First-principles data

Q: What does r2SCAN give for orthorhombic Mn₃WN₄ in Pmn2₁, #31?
A: The net moment per magnetic atom from an unconstrained noncollinear calculation is 0.00 Bohr magnetons.

Task: estimate the r²SCAN+U result for monoclinic AgFeF₅ in C2/c, #15.
Answer: net moment per magnetic atom from an unconstrained noncollinear calculation 0.00 Bohr magnetons

Task: estimate the r²SCAN+U result for cubic Cu₃MnO₄ in P4̄3m, #215.
Answer: net moment per magnetic atom from an unconstrained noncollinear calculation 2.00 Bohr magnetons

Q: What does r²SCAN+U give for monoclinic Ca₅Cu₆O₁₂ in P2/c, #13?
A: The net moment per magnetic atom from an unconstrained noncollinear calculation is 0.00 Bohr magnetons.